Simulation summary

When the Cd4MgSe2Te3(11-20) surface (space group R3m) (slab thickness = 8.9 Å) is calculated with HSE03 (remark: doubtful: it includes the strain energy of another functional's geometry), the surface energy σ is 0.3 J/m^2.